Fe3Al2Si3 (#2), Hg substituting for Al (15-fold site), site fraction 1/8 by r2SCAN => substitution energy E_sub 2.62 eV